First-principles data

* amorphous indium zinc oxide with an atomic In:Zn ratio of 1:2, Zn atom (bonded to 4 O; 3.90 Å from the defect) at an O vacancy (charge 0; the missing O was bonded to 1 In and 2 Zn; nearest metals Zn at 1.6 Å, Zn at 1.6 Å, In at 1.9 Å, Zn at 3.3 Å and Zn at 3.4 Å): LAK on r2SCAN geometries (remark: such values missed their lab check; a learned potential made the glass) quadrupole coupling C_Q of ⁶⁷Zn -6.8 MHz
* amorphous gallium zinc oxide with an atomic Ga:Zn ratio of 1:5, Zn atom (neighbours O at 1.94, 1.95 and 2.01 Å; H at 1.61 Å; nearest metal Zn at 2.93 Å; 1.61 Å from the defect) at interstitial H (charge -1; as H on metal; nearest metals Zn at 1.6 Å, Ga at 1.7 Å, Ga at 3.1 Å, Zn at 3.2 Å and Zn at 3.4 Å): LAK on r2SCAN geometries (remark: such values missed their lab check; a learned potential made the glass; usually not the lowest form at this charge) quadrupole coupling C_Q of ⁶⁷Zn -10.1 MHz, field-gradient asymmetry η 0.27
* amorphous Ga-Zn oxide (Ga:Zn = 1:2), Zn atom (bonded to 4 O; 3.34 Å from the defect) at an O vacancy holding one H (charge -1; as H on metal; the missing O was bonded to 1 Ga and 3 Zn; nearest metals Zn at 1.8 Å, Zn at 1.9 Å, Ga at 2.3 Å, Zn at 2.4 Å and Zn at 3.3 Å): DFT-r2SCAN (remark: such values missed their lab check; a learned potential made the glass; metals trap two of the electrons, and in HSE06 such forms are almost never as stable as charge +1; includes a lasting rearrangement of the glass) quadrupole coupling C_Q of ⁶⁷Zn -18.5 MHz, field-gradient asymmetry η 0.51
* amorphous indium zinc oxide with an atomic In:Zn ratio of 2:1, Zn atom (bonded to 4 O at 1.93 to 2.08 Å), pristine, quenched model 6: HSE06 on r2SCAN geometries (remark: such values missed their lab check; a learned potential made the glass) quadrupole coupling C_Q of ⁶⁷Zn -23.4 MHz
* amorphous indium zinc oxide with an atomic In:Zn ratio of 1:3, Zn atom (bonded to 4 O; 3.82 Å from the defect) at interstitial H (charge +1; as a hydroxyl; nearest metals Zn at 2.4 Å, In at 2.5 Å, Zn at 2.5 Å, In at 2.6 Å and Zn at 3.0 Å): HSE06 on r2SCAN geometries (remark: such values missed their lab check; a learned potential made the glass) quadrupole coupling C_Q of ⁶⁷Zn -16.3 MHz
* amorphous In-Zn oxide (In:Zn = 1:5), Zn atom (bonded to 4 O; 3.68 Å from the defect) at interstitial H (charge -1; as a hydroxyl; nearest metals Zn at 2.3 Å, Zn at 2.3 Å, Zn at 2.5 Å, Zn at 2.5 Å and In at 2.6 Å): LAK on r2SCAN geometries (remark: such values missed their lab check; a learned potential made the glass; it may ionize in a larger cell; metals trap two of the electrons, and in HSE06 such forms are almost never as stable as charge +1) quadrupole coupling C_Q of ⁶⁷Zn 19.0 MHz
* amorphous gallium zinc oxide with an atomic Ga:Zn ratio of 2:1, Zn atom (bonded to 4 O; 2.58 Å from the defect) at interstitial H (charge -1; as a hydroxyl; nearest metals Ga at 2.5 Å, Zn at 2.6 Å, Ga at 2.7 Å, Zn at 2.7 Å and Zn at 2.9 Å): DFT-r2SCAN (remark: such values missed their lab check; a learned potential made the glass; metals trap two of the electrons; includes a lasting rearrangement of the glass) quadrupole coupling C_Q of ⁶⁷Zn -10.4 MHz, field-gradient asymmetry η 0.84
* amorphous In-Ga-Zn oxide (In:Ga:Zn = 2:1:3), Zn atom (bonded to 4 O; 3.44 Å from the defect) at interstitial H (charge +1; as a hydroxyl; nearest metals Ga at 2.5 Å, In at 2.5 Å, Ga at 2.8 Å, Zn at 2.9 Å and In at 2.9 Å): HSE06 on r2SCAN geometries (remark: such values missed their lab check; a learned potential made the glass) quadrupole coupling C_Q of ⁶⁷Zn 24.1 MHz
* amorphous gallium zinc oxide with an atomic Ga:Zn ratio of 1:1, Zn atom (bonded to 4 O at 1.85 to 2.41 Å), pristine, quenched model 8: HSE06 on r2SCAN geometries (remark: such values missed their lab check; a learned potential made the glass) quadrupole coupling C_Q of ⁶⁷Zn 41.7 MHz
* amorphous oxide with a metal composition of In:Ga:Zn = 2:3:1, Zn atom (bonded to 5 O; 3.33 Å from the defect) at an O vacancy holding one H (charge -1; as H on metal; the missing O was bonded to 1 In, 2 Ga and 1 Zn; nearest metals In at 1.6 Å, Ga at 2.0 Å, Ga at 2.1 Å, Zn at 2.7 Å and Ga at 3.5 Å): LAK on r2SCAN geometries (remark: such values missed their lab check; a learned potential made the glass; it may ionize in a larger cell; metals trap two of the electrons, and in HSE06 such forms are almost never as stable as charge +1) quadrupole coupling C_Q of ⁶⁷Zn 17.7 MHz
* amorphous oxide with a metal composition of In:Ga:Zn = 1:1:4, Zn atom (bonded to 4 O; 3.48 Å from the defect) at an O vacancy (charge 0; the missing O was bonded to 1 In and 2 Zn; nearest metals Zn at 1.6 Å, Zn at 1.7 Å, In at 1.8 Å, Zn at 2.8 Å and In at 3.0 Å): DFT-r2SCAN (remark: such values missed their lab check; a learned potential made the glass) quadrupole coupling C_Q of ⁶⁷Zn 14.9 MHz, field-gradient asymmetry η 0.50
* amorphous In-Ga-Zn oxide (In:Ga:Zn = 1:3:6), Zn atom (bonded to 3 O and 1 H; to 4 O without the defect; 1.77 Å from the defect) at an O vacancy holding one H (charge +1; as H on metal; the missing O was bonded to 1 Ga and 3 Zn; nearest metals Ga at 1.7 Å, Zn at 2.0 Å, Zn at 2.1 Å, Zn at 2.6 Å and Zn at 3.4 Å): DFT-r2SCAN (remark: such values missed their lab check; a learned potential made the glass; the sign means little, as η is near 1) quadrupole coupling C_Q of ⁶⁷Zn -26.7 MHz, field-gradient asymmetry η 0.97